Simulation summary

Calculations on substitutional osmium on the gallium site (OsGa) in zincblende GaP (space group F-43m, No. 216) (net spin 1 μB at charge 0 and 2 μB at charge -1) with hybrid DFT (HSE06) (remark: the spin is unsure; from an extrapolated curve; such barriers missed their lab check, and real ones can be far lower) yield a classical electron trapping barrier from configuration-coordinate potential energy curves, defect charge 0 before capture of 0.49 eV.
With r2SCAN on r2SCAN+rVV10 geometries, we obtain for a C atom (in C12H35HfN4; bonded to 3 H and N; one of 4 alike) of reacted Hf(NEtMe)4 (turned into C12H35HfN4 (with H3 from the slab, on O)) on TiN(111), with a full layer of O in the places of the next N, and H on one O in three (coverage 0.62 per nm²) (remark: an idealized termination; other products may be lower; the hole is probably overscreened in this small cell) a Bader charge of C with the core hole (hole charge included) of -0.85 e and an adsorbate's uptake of Bader electrons in response to core ionisation (overstates the charge transfer) of 0.57.
With HSE06+D3(BJ)//r2SCAN+rVV10, we obtain for Pd_4 on Si(111) terminated with 1 ML CH3, counted as one CH3 per top Si atom (lowest form found, unreacted with the surface) (remark: the same calculation in r2SCAN+rVV10 missed its lab check; an atom lies within the surface; the lowest form lies wholly beneath the top layer; the flat form isn't level) a per-atom atomization energy of the supported cluster, to free atoms and the bare surface of 3.47 eV.
Calculations on the reaction Ru(PhEt)(chd)* → Ru(cyclo[C(CH2CH2)CHCHCHCHCH])(chd)* + H* on Ru(10-15) precovered with 5.9 NH per nm² (1.69 nm² cell, PhEt: ethylbenzene, chd: 1,3-cyclohexadiene) with optB88-vdW//rev-vdW-DF2 (remark: the same calculation in rev-vdW-DF2 missed its lab check on clean surfaces' barriers; a bond is so stretched that an adsorbate may be little more than its pieces; the layer rearranges into a higher form than its reference, and a lower one may exist; an adsorbate's ring lies on the surface, and has nearly left its metal; it may split as it lands; the search may have missed a lower arrangement of the layer) yield an intrinsic activation energy of the surface step, from the adsorbed reactant of 1.03 eV.
Calculations on a Zn atom (bonded to 4 O; to 5 O without the defect; 2.27 Å from the defect) at an O vacancy holding one H (charge +1; as H on metal; the missing O was bonded to 1 Ga and 3 Zn; nearest metals Ga at 1.7 Å, Zn at 2.0 Å, Zn at 2.3 Å, Zn at 2.4 Å and Zn at 3.4 Å) in amorphous Ga-Zn-O with Ga:Zn = 1:5 with DFT (r2SCAN) (remark: such values missed their lab check; a learned potential made the glass) yield an electric quadrupole interaction constant C_Q(⁶⁷Zn) of -29.2 MHz and a ηQ of 0.42.
Calculations on a tantalum–gallium defect pair (TaSn–GaSn) in tetragonal rutile SnO2 (charge +1, spin 1/2, about Cs symmetry, nucleus: Sn with 6 O at 2.05 to 2.09 Å, 4.86 Å from the atom with the most spin, mean of 2 alike) with hybrid DFT (HSE06) (remark: the isotropic part lacks core polarization) yield an A(¹¹⁹Sn) principal value (smallest in magnitude) of 11.2 MHz, a ¹¹⁹Sn HFC tensor principal value (second largest in magnitude) of 13.0 MHz and a largest-magnitude principal value of the ¹¹⁹Sn hyperfine tensor of 13.1 MHz.
Calculations on an O vacancy near the interface of SiO2 on polar Al0.25Ga0.75N surfaces (1.0 Å into the amorphous SiO2 from interface 1, the metal face, (0001), of Al0.25Ga0.75N against SiO2, at a site bonded to 1 Al + 1 Si) with DFT (r2SCAN) (remark: one site in one model; includes a wider rearrangement of the stack; the same calculation in HSE06 missed its lab check) yield a Fermi level position above the Al0.25Ga0.75N VBM where the stable charge state changes between +2 and 0 of 1.69 eV.
With rev-vdW-DF2 with HSE06 band edges, we obtain for an interstitial potassium atom (K_i) in Hf1 O4 Zr1 (space group P21, No. 4) (an ordered alloy, with the pure elements as reservoirs) (remark: a lower state may be missing; not checked against measurements) a defect formation energy at mid-gap of 5.39 eV and a favored charge state for the Fermi level at the gap center of 1 e.
With RPBE//rev-vdW-DF2, we obtain for AlCp adsorbed on Al-terminated D023-ZrAl3(110) (remark: the same calculation in rev-vdW-DF2 missed its lab check on binding energies) a harmonic ΔG_ads at 200 °C, 10 Pa of 0.03 eV, a harmonic ΔG_ads at 300 °C, 10 Pa of 0.27 eV and a harmonic ΔG_ads at 400 °C, 10 Pa of 0.51 eV.
Calculations on an yttrium–niobium defect pair (YHf–NbHf) in baddeleyite-type HfO2 (in its lowest form at each charge) with DFT (r2SCAN) (remark: not checked against measurements) yield an Ω_rel at q = 0 of 3.6 Å³, a slope of the defect formation energy versus biaxial strain in the (001) plane (tensile positive) for charge state 0 of -60 meV/% and a strain derivative of the defect formation energy under uniaxial tension along [100], charge state 0 of -19 meV/%.
Calculations on interstitial Li at the core of the 90° Shockley partial dislocation with P core atoms in In1 P1 (space group F-43m, No. 216) (Burgers vector 1/6⟨112⟩, line along ⟨110⟩, glide plane (111), core structure: glide set, with the double-period reconstruction, one defect per 16.7 Å of line) with DFT (r2SCAN) yield a nearest-neighbor distance of Li in bulk, q = +1 of 2.54 Å and a Löwdin charge of Li in the bulk, charge state +1 of 0.75 e.
With r2SCAN+rVV10+SOC, we obtain for substrate-free 1L-InSe with one adsorbed Cr atom (remark: such values missed their lab check) an ε(0/-) − Ev of 2.26 eV, an Ec − ε(0/-) of -0.21 eV and a Fermi-level position of the 0/-1 charge-state transition, with the vacuum level as zero of -3.98 eV.